Relaxed structures from a DFT study of interstitial Ag in GaAl3P4 (P-43m)

They can include metastable forms and reference structures, such as a clean host or a free molecule. Learned potentials proposed many of the starting structures, and made any amorphous part.

A periodic cell (AgAl18Ga6P24, charge +1), relaxed in r2SCAN:
49
Lattice="-5.4726 -5.4726 5.4726 -5.4726 5.4726 5.4726 -5.4726 0 -10.9453" pbc="T T T"
P -9.562 4.074 -6.85
P -6.855 1.361 -6.842
Al -8.213 -2.734 -5.523
Ga -10.943 -0.007 -5.466
Ga -5.394 0.064 -5.541
Al -8.211 2.723 -5.466
P -9.637 -4.178 -4.159
P -6.764 -1.309 -4.165
P -9.58 1.364 -4.105
P -4.09 1.36 -4.079
P -12.321 4.072 -4.082
Ag -8.172 -2.756 -2.718
Al -11.002 -2.738 -2.74
Al -13.671 -0.016 -2.722
Al -8.203 0.049 -2.727
Al -2.723 -0.016 -2.727
Al -10.937 2.721 -2.732
Al -5.462 2.722 -2.717
P -12.31 1.361 -1.368
P -9.565 4.067 -1.355
P -4.078 -1.366 -1.339
P -9.641 -1.319 -1.296
P -6.819 1.36 -1.348
Ga -5.455 -0.008 0.017
Al -8.185 2.72 0.014
Al -8.187 -2.738 0.073
Ga -11.002 0.06 0.087
P -12.307 -1.404 1.38
P -6.814 -1.366 1.391
P -9.543 1.358 1.391
P -4.094 1.356 1.377
P -6.836 4.069 1.402
Al -5.463 -2.75 2.747
Al -2.738 -0.014 2.735
Al -13.671 -0.071 2.751
Al -8.187 -0.016 2.76
Al -10.865 2.736 2.757
Al -5.463 2.699 2.75
P -6.84 -4.112 4.099
P -9.546 -1.401 4.107
P -4.112 -1.363 4.103
P -6.836 1.356 4.12
P -12.229 1.282 4.192
Ga -5.537 5.379 5.41
Al -8.196 -2.764 5.485
Al -8.201 2.712 5.485
Ga -10.853 -0.1 5.566
P -6.848 -1.367 6.833
P -9.553 1.362 6.871

A periodic cell (AgAl18Ga6P24, charge +3), relaxed in r2SCAN:
49
Lattice="-5.4726 -5.4726 5.4726 -5.4726 5.4726 5.4726 -5.4726 0 -10.9453" pbc="T T T"
P -6.835 -1.36 -9.553
P -6.835 1.37 -6.849
Al -8.337 -2.595 -5.576
Ga -5.473 0.038 -5.466
Al -8.236 2.689 -5.495
P -9.574 -4.108 -4.121
P -12.314 -1.363 -4.102
P -6.841 -1.314 -4.105
P -9.605 1.366 -4.111
Al -10.965 -2.755 -2.751
Al -8.206 0.042 -2.748
Al -2.697 0.023 -2.737
Al -10.942 2.725 -2.732
Al -5.452 2.688 -2.71
Al -5.345 -2.594 -2.634
P -9.518 -1.415 -1.443
P -12.359 1.384 -1.368
P -6.849 1.366 -1.354
P -4.031 -1.278 -1.293
P -9.635 4.058 -1.298
Ga -10.861 -0.18 -0.08
Al -8.206 -2.754 -0.006
Ga -5.486 0.022 0.027
Al -8.191 2.727 0.008
P -6.848 -1.366 1.348
P -9.556 -4.1 1.371
P -12.323 -1.455 1.377
Ag -12.308 1.388 1.364
P -9.565 1.382 1.393
P -4.109 1.391 1.364
P -6.843 4.116 1.364
Al -5.494 -2.742 2.709
Al -2.728 0.03 2.715
Al -5.478 2.722 2.725
Al -13.767 -0.16 2.813
Al -8.209 -0.046 2.752
P -4.182 -1.28 4.028
P -6.803 -4.086 4.125
P -9.558 -1.4 4.101
P -12.276 1.369 4.087
P -6.873 1.393 4.087
P -4.113 4.074 4.101
Ga -5.472 5.409 5.443
Al -8.2 -2.756 5.479
Ga -10.888 -0.067 5.474
Ga -5.522 0.016 5.466
Al -8.185 2.738 5.496
P -9.576 1.382 6.835
Al -8.25 -0.054 8.204

A periodic cell (AgAl18Ga6P24, charge +3, atomic moments summing to 1.1 μB), relaxed in r2SCAN:
49
Lattice="-5.4726 -5.4726 5.4726 -5.4726 5.4726 5.4726 -5.4726 0 -10.9453" pbc="T T T"
P -6.831 -1.353 -9.553
P -6.848 1.368 -6.828
Al -8.363 -2.636 -5.603
Ga -5.459 0.008 -5.478
Al -8.254 2.727 -5.502
P -9.6 -4.119 -4.112
P -6.841 -1.383 -4.104
P -9.587 1.362 -4.104
P -4.099 1.363 -4.106
Al -10.98 -2.75 -2.745
Al -8.214 0.013 -2.743
Al -2.703 0.025 -2.741
Al -10.949 2.726 -2.75
Al -5.319 -2.636 -2.607
P -9.518 -1.438 -1.438
P -12.354 1.369 -1.392
P -6.837 1.367 -1.377
P -4.024 -1.286 -1.294
P -9.635 4.032 -1.304
Ga -10.825 -0.127 -0.119
Al -8.202 -2.75 0.011
Ga -5.473 0.017 0.022
Al -8.177 2.728 0.003
P -6.851 -1.36 1.346
P -12.322 -1.388 1.377
Ag -12.31 1.383 1.365
P -9.541 1.365 1.383
P -4.106 1.397 1.367
P -6.843 4.112 1.365
Al -5.497 -2.737 2.706
Al -2.741 0.023 2.718
Al -5.484 2.729 2.728
Al -10.904 -2.747 2.766
Al -13.798 -0.116 2.849
Al -8.19 -0.034 2.765
P -4.189 -1.287 4.033
P -6.82 -4.085 4.11
P -9.548 -1.387 4.107
P -12.282 1.356 4.116
P -6.859 1.39 4.101
P -4.126 4.088 4.093
Ga -5.489 5.429 5.432
Al -8.197 -2.747 5.477
Ga -10.885 -0.061 5.485
Ga -5.514 0.022 5.478
Al -8.181 2.739 5.498
P -6.842 -1.366 6.842
P -9.576 1.385 6.838
Al -8.256 -0.048 8.192

A periodic cell (AgAl18Ga6P24, charge -1), relaxed in r2SCAN with forces of up to 0.10 eV/Å left:
49
Lattice="-5.4726 -5.4726 5.4726 -5.4726 5.4726 5.4726 -5.4726 0 -10.9453" pbc="T T T"
P -6.856 1.395 -6.887
Ga -5.386 0.136 -5.57
Al -8.226 -2.716 -5.48
Al -8.198 2.726 -5.469
P -9.676 -4.206 -4.202
P -6.753 -1.245 -4.196
P -9.588 1.381 -4.115
Al -10.946 -2.724 -2.748
Ag -8.203 -2.746 -2.737
Al -5.47 -2.724 -2.727
Al -13.682 -0.017 -2.731
Al -2.743 -0.017 -2.741
Al -8.207 0.059 -2.741
Al -10.944 2.733 -2.729
Al -5.476 2.732 -2.743
P -4.114 -1.359 -1.361
P -12.35 1.407 -1.371
P -6.834 1.382 -1.358
P -9.566 4.102 -1.381
P -9.66 -1.243 -1.288
Al -8.194 -2.718 0.002
Ga -5.468 -0.005 0.005
Al -8.225 2.726 -0.004
Ga -11.033 0.137 0.092
P -9.545 -4.065 1.369
P -12.321 -1.373 1.375
P -6.832 -1.359 1.375
P -9.566 1.393 1.413
P -4.099 1.36 1.36
P -6.861 4.057 1.402
Al -5.476 -2.739 2.735
Al -13.68 -0.009 2.733
Al -2.753 -0.014 2.725
Al -5.473 2.713 2.736
Al -8.198 -0.014 2.752
P -6.852 -4.131 4.08
P -9.537 -1.413 4.098
P -4.125 -1.359 4.1
P -6.847 1.362 4.109
P -4.092 4.059 4.075
P -12.215 1.263 4.2
Ga -5.567 5.33 5.379
Al -8.183 -2.75 5.478
Ga -5.486 -0.006 5.47
Al -8.237 2.725 5.466
Ga -10.856 -0.145 5.571
P -6.84 -1.361 6.838
P -9.568 1.343 6.863
P -6.888 4.058 6.852

A periodic cell (AgAl18Ga6P24, atomic moments summing to 0.3 μB), relaxed in r2SCAN:
49
Lattice="-5.4726 -5.4726 5.4726 -5.4726 5.4726 5.4726 -5.4726 0 -10.9453" pbc="T T T"
P -6.848 1.372 -6.856
P -9.558 4.06 -6.857
Al -8.212 -2.732 -5.497
Ga -10.945 -0.011 -5.465
Ga -5.385 0.091 -5.548
Al -8.199 2.719 -5.463
P -9.647 -4.197 -4.173
P -6.752 -1.286 -4.172
P -12.31 -1.369 -4.105
P -9.578 1.366 -4.105
Ag -8.184 -2.752 -2.721
Al -10.969 -2.737 -2.738
Al -13.67 -0.022 -2.721
Al -8.199 0.049 -2.727
Al -2.727 -0.021 -2.727
Al -10.935 2.721 -2.726
Al -5.462 2.721 -2.724
P -12.322 1.377 -1.364
P -9.56 4.077 -1.363
P -4.089 -1.368 -1.343
P -9.645 -1.289 -1.285
P -6.82 1.366 -1.347
Al -8.185 -2.734 0.045
Ga -5.455 -0.012 0.016
Al -8.198 2.718 0.011
Ga -11.012 0.092 0.097
P -9.548 -4.095 1.388
P -12.308 -1.397 1.383
P -6.815 -1.368 1.389
P -9.549 1.371 1.407
P -4.089 1.351 1.376
P -6.843 4.058 1.41
Al -5.462 -2.751 2.748
Al -13.669 -0.048 2.748
Al -2.738 -0.02 2.737
Al -5.462 2.699 2.749
Al -8.188 -0.021 2.76
Al -10.898 2.735 2.76
P -6.838 -4.128 4.097
P -9.534 -1.413 4.11
P -4.113 -1.366 4.108
P -6.837 1.352 4.12
P -12.219 1.268 4.201
Ga -5.543 5.349 5.403
Al -8.183 -2.764 5.487
Al -8.213 2.712 5.482
Ga -10.851 -0.128 5.573
P -9.556 1.345 6.872
P -6.863 4.06 6.862

A periodic cell (AgAl18Ga6P24, charge +2, atomic moments summing to 0.6 μB), relaxed in r2SCAN:
49
Lattice="-5.4726 -5.4726 5.4726 -5.4726 5.4726 5.4726 -5.4726 0 -10.9453" pbc="T T T"
P -6.836 -1.365 -9.558
P -6.841 1.367 -6.848
Al -8.33 -2.614 -5.574
Ga -5.475 0.033 -5.468
Al -8.235 2.703 -5.494
P -9.588 -4.114 -4.114
P -6.842 -1.329 -4.104
P -9.596 1.366 -4.108
Al -10.973 -2.752 -2.754
Al -8.205 0.036 -2.745
Al -2.702 0.022 -2.74
Al -10.946 2.729 -2.739
Al -5.452 2.701 -2.715
Al -5.351 -2.614 -2.638
P -9.52 -1.427 -1.443
P -12.348 1.371 -1.383
P -6.844 1.366 -1.358
P -4.039 -1.29 -1.301
P -9.631 4.05 -1.3
Ga -10.854 -0.159 -0.086
Al -8.203 -2.748 0.002
Ga -5.483 0.025 0.027
Al -8.184 2.729 0.013
P -9.561 -4.104 1.369
P -12.323 -1.444 1.376
P -6.846 -1.369 1.353
Ag -12.307 1.382 1.363
P -9.552 1.367 1.385
P -4.107 1.392 1.366
P -6.837 4.112 1.367
Al -5.488 -2.74 2.711
Al -2.732 0.03 2.711
Al -5.479 2.728 2.732
Al -13.771 -0.137 2.819
Al -8.2 -0.033 2.754
P -4.172 -1.29 4.036
P -6.816 -4.089 4.11
P -9.558 -1.395 4.099
P -12.287 1.361 4.104
P -6.864 1.386 4.098
P -4.118 4.082 4.103
Ga -5.48 5.433 5.448
Al -8.201 -2.749 5.474
Ga -10.897 -0.053 5.471
Ga -5.514 0.019 5.474
Al -8.19 2.738 5.495
P -6.847 -1.364 6.841
P -9.576 1.374 6.835
Al -8.248 -0.042 8.204

A periodic cell (AgAl18Ga6P24, charge +1), relaxed in r2SCAN with forces of up to 0.11 eV/Å left:
49
Lattice="-5.4726 -5.4726 5.4726 -5.4726 5.4726 5.4726 -5.4726 0 -10.9453" pbc="T T T"
P -6.838 1.345 -6.846
Al -8.208 -2.665 -5.476
Ga -5.466 -0.001 -5.466
Al -8.206 2.67 -5.476
P -6.826 -1.361 -4.096
P -9.577 1.347 -4.106
P -9.64 -4.037 -4.044
Al -10.888 2.794 -2.8
Al -11.005 -2.674 -2.677
Al -5.465 -2.729 -2.733
Al -8.194 0.002 -2.737
Al -2.737 -0.012 -2.744
Al -5.406 2.669 -2.673
P -6.823 -4.088 -1.361
P -9.55 -1.372 -1.371
P -4.1 -1.368 -1.375
P -12.252 1.43 -1.434
P -6.842 1.353 -1.355
P -9.574 4.103 -1.357
Al -8.196 -2.738 0.008
Ag -13.681 -0.006 0.008
Ga -10.853 0.009 0.008
Ga -5.471 -0.021 -0.003
Ga -0.089 0.012 -0.015
Al -8.2 2.734 -0.005
P -4.101 1.353 1.347
P -9.559 -4.116 1.358
P -12.245 -1.433 1.433
P -6.842 -1.368 1.368
P -1.391 -1.373 1.363
P -9.555 1.388 1.388
P -6.848 4.111 1.351
Al -5.48 -2.73 2.728
Al -8.205 -0.011 2.736
Al -2.748 0.001 2.729
Al -5.533 2.67 2.668
Al -13.672 0.01 2.803
P -4.164 4.044 4.031
P -6.862 -4.086 4.079
P -9.567 -1.36 4.115
P -4.116 -1.361 4.088
P -6.856 1.358 4.107
Al -8.215 -2.737 5.471
Ga -10.944 -0.001 5.469
Ga -5.476 0.001 5.458
Al -8.22 2.734 5.458
P -6.843 -1.366 6.822
P -9.594 1.386 6.828
Al -8.219 0.011 8.136

A periodic cell (AgAl18Ga6P24, atomic moments summing to 0.3 μB), relaxed in r2SCAN with forces of up to 0.18 eV/Å left:
49
Lattice="-5.4726 -5.4726 5.4726 -5.4726 5.4726 5.4726 -5.4726 0 -10.9453" pbc="T T T"
Al -8.188 -0.009 -8.209
P -6.826 1.357 -6.856
P -9.551 -1.365 -6.841
P -9.573 4.07 -6.829
Al -8.201 -2.746 -5.481
Ga -10.926 -0.022 -5.468
Ga -5.476 -0.022 -5.494
Al -8.198 2.71 -5.483
Ga -10.933 5.45 -5.481
P -9.574 -4.119 -4.128
P -12.287 -1.402 -4.118
P -6.852 -1.365 -4.12
P -9.571 1.357 -4.113
P -4.116 1.361 -4.13
P -12.296 4.107 -4.095
Al -8.213 -0.009 -2.754
Al -2.671 0.075 -2.808
Al -5.464 2.722 -2.75
Al -10.929 -2.754 -2.747
Al -13.6 -0.1 -2.67
Al -10.943 2.718 -2.747
P -9.577 -1.367 -1.395
P -4.025 -1.31 -1.442
P -12.296 1.355 -1.364
P -6.854 1.378 -1.397
P -9.59 4.073 -1.372
Ag -5.475 -2.756 0.002
Al -8.255 -2.742 -0.022
Ga -10.938 -0.022 -0.01
Ga -5.465 0.09 -0.006
Al -8.203 2.727 -0.009
P -12.298 -1.403 1.34
P -9.582 1.373 1.347
P -6.907 -1.299 1.424
P -4.075 1.379 1.382
P -6.84 4.08 1.369
Al -13.744 -0.101 2.653
Al -10.949 2.737 2.68
Al -5.465 2.725 2.734
Al -5.456 -2.737 2.782
Al -8.261 0.086 2.792
P -12.376 1.29 4.011
P -6.822 -4.107 4.11
P -9.556 -1.396 4.081
P -6.811 1.364 4.115
Al -8.198 -2.749 5.462
Ga -10.928 -0.074 5.467
Al -8.145 2.735 5.471
P -9.486 1.291 6.908

A periodic cell (AgAl18Ga6P24, charge -1), relaxed in r2SCAN with forces of up to 0.13 eV/Å left:
49
Lattice="-5.4726 -5.4726 5.4726 -5.4726 5.4726 5.4726 -5.4726 0 -10.9453" pbc="T T T"
P -6.87 1.35 -6.855
Al -8.161 -2.809 -5.508
Ga -5.506 -0.005 -5.486
Al -8.247 2.723 -5.503
P -9.584 -4.113 -4.152
P -6.863 -1.382 -4.127
P -9.555 1.403 -4.087
P -4.121 1.354 -4.141
Al -10.972 -2.78 -2.765
Al -8.246 -0.016 -2.767
Al -2.758 -0.021 -2.778
Al -5.501 2.703 -2.778
Al -10.954 2.775 -2.716
P -9.582 -1.416 -1.407
P -4.141 -1.365 -1.405
P -12.275 1.292 -1.351
P -6.873 1.349 -1.403
P -9.588 4.132 -1.365
Al -8.217 -2.767 -0.044
Ga -10.931 -0.064 -0.018
Ga -5.512 -0.014 -0.037
Al -8.242 2.717 -0.035
P -12.334 -1.397 1.339
P -6.871 -1.392 1.323
P -9.601 1.346 1.332
P -4.149 1.34 1.334
P -6.878 4.076 1.32
Al -5.481 -2.81 2.625
Al -2.701 0.002 2.644
Al -13.708 -0.015 2.686
Al -8.24 -0.02 2.691
Al -10.961 2.728 2.699
Al -5.494 2.728 2.694
P -3.811 -1.684 3.765
P -6.864 -4.114 4.038
P -9.6 -1.415 4.042
P -12.337 1.345 4.041
P -6.913 1.407 3.994
P -4.124 4.087 4.06
Ag -5.463 -0.532 4.928
Al -8.248 -2.785 5.434
Ga -11 -0.07 5.38
Al -8.257 2.747 5.458
Ga -6.501 1.048 6.493
P -9.664 1.28 6.723
P -6.915 -1.479 6.848
P -6.797 4.156 6.753
Al -8.252 0 8.179
Ga -10.936 0.022 10.863

A periodic cell (AgAl18Ga6P24, charge +1), relaxed in r2SCAN with forces of up to 0.15 eV/Å left:
49
Lattice="-5.4726 -5.4726 5.4726 -5.4726 5.4726 5.4726 -5.4726 0 -10.9453" pbc="T T T"
P -6.881 1.366 -6.882
Al -8.24 -2.765 -5.503
Ga -5.587 -0.02 -5.509
Al -8.235 2.712 -5.487
P -9.612 -4.11 -4.129
P -6.889 -1.396 -4.125
P -9.595 1.327 -4.142
P -4.19 1.417 -4.056
Al -10.97 -2.75 -2.758
Al -8.245 -0.022 -2.757
Al -11.034 2.641 -2.825
Al -2.75 -0.007 -2.682
Al -5.555 2.778 -2.69
P -9.662 4.008 -1.462
P -9.608 -1.388 -1.393
P -4.122 -1.391 -1.371
P -12.35 1.329 -1.379
P -6.859 1.321 -1.388
Al -8.226 -2.692 -0.012
Ga -10.968 -0.025 -0.025
Ga -5.487 -0.024 -0.007
Al -8.23 2.644 -0.017
Ag -8.258 5.439 -0.02
P -12.338 -1.388 1.337
P -4.11 1.335 1.347
P -6.847 -1.381 1.364
P -9.6 1.327 1.355
P -6.8 4.025 1.415
Al -5.486 -2.752 2.725
Al -13.71 -0.014 2.657
Al -8.218 -0.02 2.722
Al -2.757 -0.033 2.714
Al -10.91 2.777 2.658
Al -5.434 2.651 2.78
P -12.268 1.406 4.029
P -6.841 -4.111 4.101
P -9.57 -1.396 4.09
P -4.12 -1.392 4.082
P -6.864 1.33 4.102
P -4.115 4.086 4.098
Al -8.217 -2.763 5.47
Ga -10.873 -0.013 5.467
Ga -5.492 -0.045 5.451
Al -8.22 2.713 5.452
Ga -5.486 5.449 5.457
P -6.862 -1.391 6.826
P -9.575 1.367 6.846
P -6.868 4.089 6.808
Al -8.228 -0.034 8.193

A periodic cell (AgAl18Ga6P24, charge -1), relaxed in r2SCAN:
49
Lattice="-5.4726 -5.4726 5.4726 -5.4726 5.4726 5.4726 -5.4726 0 -10.9453" pbc="T T T"
P -6.867 1.353 -6.847
Al -8.166 -2.801 -5.501
Ga -5.503 0.003 -5.474
Al -8.243 2.736 -5.503
Ga -11.891 1.018 -4.481
P -9.582 -4.114 -4.148
P -6.858 -1.381 -4.12
P -9.534 1.432 -4.06
P -4.118 1.357 -4.131
Al -10.966 -2.786 -2.759
Al -8.239 -0.014 -2.761
Al -2.757 -0.026 -2.774
Al -5.5 2.706 -2.774
Al -10.943 2.792 -2.704
P -9.584 -1.41 -1.405
P -4.128 -1.374 -1.393
P -12.275 1.31 -1.354
P -6.867 1.349 -1.398
P -9.583 4.146 -1.353
Al -8.221 -2.767 -0.044
Ga -10.935 -0.052 -0.02
Ga -5.507 -0.02 -0.038
Al -8.235 2.722 -0.034
P -12.327 -1.39 1.34
P -6.871 -1.395 1.319
P -4.149 1.336 1.334
P -9.601 1.353 1.325
P -6.872 4.081 1.321
Al -5.47 -2.814 2.622
Al -13.701 -0.012 2.689
Al -8.244 -0.017 2.68
Al -2.704 0.007 2.653
Al -10.953 2.73 2.706
Al -5.482 2.736 2.69
P -3.832 -1.656 3.794
P -6.86 -4.12 4.036
P -9.597 -1.411 4.043
P -12.334 1.35 4.043
P -6.916 1.419 3.977
Ag -5.705 -0.68 4.797
Al -8.251 -2.796 5.431
Ga -10.999 -0.066 5.38
Al -8.236 2.731 5.474
P -9.658 1.281 6.72
P -6.798 4.156 6.767
P -6.927 -1.495 6.863
Al -8.236 0.024 8.165
P -9.585 -1.372 9.525
Ga -10.934 0.017 10.868

A periodic cell (AgAl36Ga12P48, charge +1), relaxed in r2SCAN:
97
Lattice="5.4726 10.9453 5.4726 5.4726 5.4726 -10.9453 -5.4726 10.9453 -5.4726" pbc="T T T"
P 1.354 15.041 -12.303
Ga 0.001 10.954 -10.947
Al 2.74 13.678 -10.945
Ga -0.006 16.423 -10.944
Al 2.743 19.161 -10.868
P 4.083 9.598 -9.593
P 1.37 12.323 -9.579
P 4.105 15.037 -9.565
P -1.37 15.054 -9.581
P 1.359 17.785 -9.566
P 4.117 20.542 -9.559
Al 0 8.214 -8.211
Al 5.394 8.219 -8.216
Al 2.723 10.952 -8.208
Al 0 13.688 -8.221
Al 5.474 13.684 -8.193
Al 2.752 16.427 -8.213
Al 5.478 19.16 -8.197
Al 2.736 21.897 -8.195
Al 5.469 24.622 -8.212
P -1.364 12.315 -6.857
P 1.381 15.054 -6.864
P 4.088 6.842 -6.837
P 1.365 9.582 -6.843
P 6.774 9.646 -6.779
P 4.083 12.332 -6.845
P 6.841 15.053 -6.838
P 4.104 17.795 -6.843
P 1.369 20.528 -6.839
P 6.842 20.532 -6.842
P 4.101 23.269 -6.841
Al -2.743 13.693 -5.552
Al 2.734 2.74 -5.473
Ga -0.001 5.481 -5.472
Al 2.725 8.215 -5.473
Ga 0 10.951 -5.478
Al 2.734 13.702 -5.47
Al 8.196 13.682 -5.47
Ga 5.473 16.424 -5.472
Ga 0.081 16.499 -5.548
Al 2.754 19.174 -5.476
Al 8.195 19.156 -5.476
Ga 5.401 11.025 -5.396
P -4.172 12.258 -4.172
P -1.303 15.123 -4.175
P 1.367 6.851 -4.103
P -1.357 9.569 -4.118
P 4.083 9.582 -4.094
P 1.38 12.313 -4.114
P 6.842 12.333 -4.079
P 9.56 15.041 -4.099
P 4.107 15.055 -4.104
P 1.396 17.806 -4.104
P 6.84 17.792 -4.103
P 4.113 20.533 -4.105
Al 2.738 5.479 -2.751
Al 0.004 19.155 -2.751
Al -2.738 5.475 -2.738
Al 0.001 8.205 -2.734
Al 5.476 8.231 -2.74
Al -2.736 10.873 -2.735
Al 2.734 10.954 -2.721
Ag -2.721 13.678 -2.733
Al 0.078 13.689 -2.731
Al 5.471 13.701 -2.72
Al 2.751 16.424 -2.738
Al 8.198 16.42 -2.738
Al 2.736 21.892 -2.748
P 1.353 4.125 -1.391
P -1.372 6.845 -1.373
P 4.102 6.86 -1.391
P 1.382 9.564 -1.369
P 4.103 12.323 -1.369
P 1.387 15.068 -1.357
P 6.842 15.06 -1.361
P -1.362 17.807 -1.363
P 4.105 17.796 -1.372
P 1.375 20.514 -1.386
P -1.298 12.25 -1.297
Ga -0.002 5.482 -0.003
Al 2.753 8.211 0.001
Ga 5.474 10.952 0
Al 2.749 13.687 0.004
Ga 0.001 16.426 0.001
Al 2.734 19.149 -0.004
Ga 0.084 10.876 0.082
P 1.36 6.863 1.359
P 4.108 9.581 1.367
P 1.389 12.328 1.388
P 6.843 12.319 1.367
P 4.104 15.06 1.367
P 1.369 17.791 1.368
Al 2.736 5.55 2.734
Al 2.739 10.937 2.738
Al 5.469 13.684 2.721
P 4.088 12.329 4.087
Ga 5.397 10.876 5.396

A periodic cell (AgAl36Ga12P48, charge -1), relaxed in r2SCAN:
97
Lattice="5.4726 10.9453 5.4726 5.4726 5.4726 -10.9453 -5.4726 10.9453 -5.4726" pbc="T T T"
Al 2.716 10.972 -13.658
P 4.111 12.332 -12.257
P 1.374 15.046 -12.32
Ga -0.005 16.411 -10.956
Ga 5.455 21.88 -10.953
Ga 5.471 10.944 -10.921
Al 2.733 13.687 -10.917
Ga 5.475 16.432 -10.925
Al 2.735 19.141 -10.944
P 4.105 9.558 -9.573
P 1.363 12.313 -9.571
P -1.379 15.055 -9.582
P 4.108 15.057 -9.567
P 1.363 17.78 -9.577
P 6.844 17.781 -9.564
P 4.105 20.501 -9.58
P 6.785 23.256 -9.581
Al 0.01 8.215 -8.215
Al 5.469 8.177 -8.223
Al 2.739 10.941 -8.22
Al -0.005 13.691 -8.223
Al 5.479 13.677 -8.212
Al 2.738 16.42 -8.207
Al 5.485 19.153 -8.201
Al 2.747 21.88 -8.22
Al 5.453 24.623 -8.212
P 6.856 9.537 -6.883
P -1.374 12.328 -6.864
P 4.105 12.308 -6.857
P 1.375 15.043 -6.851
P 4.09 6.841 -6.845
P 1.365 9.596 -6.843
P 6.846 15.043 -6.845
P 4.108 17.784 -6.846
P 1.372 20.518 -6.849
P 6.86 20.497 -6.826
P 4.16 23.195 -6.837
Al 2.721 8.212 -5.476
Ga 5.481 10.894 -5.531
Ga 0.001 10.985 -5.476
Al -2.73 13.684 -5.48
Al 2.754 13.683 -5.481
Al 8.225 13.671 -5.486
Ga 0.006 16.418 -5.486
Ga 5.48 16.413 -5.471
Al 8.223 19.129 -5.473
Al 2.744 19.152 -5.478
Ga 5.506 21.85 -5.47
Al 2.806 24.561 -5.488
Al -2.75 8.229 -5.447
Ga -0.988 6.529 -4.421
P 6.853 12.235 -4.19
P 9.638 15.054 -4.174
P 1.414 6.896 -4.055
P -1.353 9.64 -4.097
P 4.108 9.575 -4.123
P -4.099 12.314 -4.125
P 1.393 12.324 -4.104
P -1.358 15.048 -4.114
P 4.12 15.035 -4.108
P 1.373 17.778 -4.122
P 6.851 17.781 -4.101
P 4.115 20.517 -4.116
Al 5.521 13.609 -2.819
Al 8.28 16.405 -2.812
Al 2.752 21.886 -2.759
Al 0.004 2.73 -2.734
Al 2.722 5.475 -2.735
Al 5.47 8.21 -2.745
Al 0.023 8.271 -2.677
Al -2.735 10.967 -2.735
Al 2.761 10.95 -2.739
Al 0.007 13.676 -2.741
Al -2.727 16.407 -2.75
Al 2.736 16.409 -2.75
Al 0.02 19.147 -2.746
P 7.152 14.762 -1.665
P 1.363 4.106 -1.363
P 4.107 6.841 -1.375
P -1.364 12.32 -1.362
P 4.125 12.326 -1.388
P 1.371 15.043 -1.376
P -1.363 17.781 -1.395
P 4.056 17.84 -1.449
P 1.394 20.522 -1.4
P 1.399 9.622 -1.329
Ag 5.467 15.878 -0.522
Ga 0.042 21.883 -0.051
Al 2.754 8.211 0.003
Ga 5.486 10.955 -0.008
Al 2.73 13.665 -0.005
P 1.385 6.846 1.369
P 4.125 9.577 1.364
P 6.855 12.324 1.363
P 4.042 14.974 1.425
Al 2.748 10.934 2.735
P 4.114 12.305 4.097

A periodic cell (AgAl36Ga12P48, atomic moments summing to 0.3 μB), relaxed in r2SCAN:
97
Lattice="5.4726 10.9453 5.4726 5.4726 5.4726 -10.9453 -5.4726 10.9453 -5.4726" pbc="T T T"
Al 0 13.686 -13.681
P 1.365 15.047 -12.305
Ga 0.008 16.442 -10.955
Al 2.732 8.219 -10.944
Ga 0.01 10.961 -10.944
Al 2.746 13.689 -10.94
Al 2.743 19.176 -10.884
P 4.082 9.605 -9.579
P 1.378 12.331 -9.577
P 4.103 15.047 -9.554
P -1.354 15.071 -9.586
P 1.367 17.802 -9.567
P 4.113 20.554 -9.554
Al 2.728 5.484 -8.205
Al 0.004 8.23 -8.204
Al 5.421 8.23 -8.213
Al -2.732 10.957 -8.218
Al 2.727 10.962 -8.195
Al 0.012 13.7 -8.22
Al 5.479 13.686 -8.194
Al 2.754 16.439 -8.214
Al 5.483 19.171 -8.199
Al 2.733 21.913 -8.194
P -1.364 12.335 -6.859
P 1.4 15.062 -6.871
P 4.087 6.861 -6.838
P 1.361 9.598 -6.827
P 6.767 9.665 -6.763
P 4.088 12.345 -6.838
P 6.84 15.062 -6.837
P 4.111 17.808 -6.843
P 1.371 20.542 -6.838
P 6.85 20.542 -6.841
P 4.105 23.279 -6.835
Ga 0.094 16.498 -5.552
Al 2.74 2.757 -5.469
Ga 0.002 5.488 -5.463
Al -2.735 8.214 -5.473
Al 2.726 8.227 -5.462
Ga -0.009 10.971 -5.465
Al -2.739 13.704 -5.525
Al 2.739 13.707 -5.467
Al 8.193 13.686 -5.469
Ga 5.479 16.435 -5.469
Al 2.755 19.185 -5.476
Ga 5.396 11.023 -5.379
P -4.174 12.253 -4.175
P -1.289 15.139 -4.181
P 1.37 6.859 -4.096
P -1.358 9.575 -4.108
P 4.075 9.589 -4.074
P 1.379 12.329 -4.106
P 6.838 12.351 -4.072
P 9.551 15.041 -4.092
P 4.109 15.07 -4.104
P 1.402 17.824 -4.109
P 6.842 17.807 -4.095
P 4.116 20.544 -4.105
Al 0.005 19.158 -2.754
Al 0.001 2.747 -2.742
Al -2.733 5.489 -2.734
Al 2.751 5.489 -2.747
Al 0.007 8.216 -2.727
Al 5.479 8.235 -2.735
Al -2.733 10.893 -2.733
Al 2.733 10.965 -2.719
Ag -2.73 13.688 -2.735
Al 0.062 13.703 -2.73
Al 5.47 13.712 -2.719
Al 2.752 16.44 -2.741
P 1.366 4.133 -1.392
P -1.364 6.852 -1.364
P 4.108 6.873 -1.386
P 1.392 9.574 -1.37
P 4.104 12.335 -1.363
P 1.392 15.081 -1.361
P 6.841 15.071 -1.358
P -1.366 17.812 -1.368
P 4.111 17.806 -1.368
P 1.382 20.513 -1.396
P -1.292 12.257 -1.292
Ga 0.006 5.477 0.006
Al 2.752 8.214 0.006
Ga 5.477 10.961 0.005
Al 2.747 13.699 0.009
Ga -0.001 16.432 -0.002
Ga 0.084 10.874 0.084
P 1.364 6.862 1.364
P 4.109 9.59 1.366
P 1.39 12.337 1.389
P 6.85 12.334 1.37
P 4.105 15.07 1.376
P 1.37 17.799 1.369
Al 2.736 5.525 2.736
Al 2.739 10.943 2.739
P 4.091 12.329 4.091
Ga 5.404 10.867 5.403
